{"formula": "monoclinic calcium metavanadate (CaV2O6)", "sg": "C2/m", "xc": "r2SCAN+rVV10", "highest value of the Brillouin figure n⁷p²/(ρv) [10⁻⁹ m² s/kg]": 1687.7}
{"formula": "Li2MgH4", "sg": "Imma", "xc": "r2SCAN+rVV10", "highest value of the Brillouin figure n⁷p²/(ρv) [10⁻⁹ m² s/kg]": 128, "pressure coefficient of the mean refractive index [10⁻³ per GPa]": 6.89, "maximum stress-optic constant C [per TPa]": 4.52, "highest AO figure of merit for longitudinal acoustic waves [10⁻¹⁵ s³/kg]": 1.39}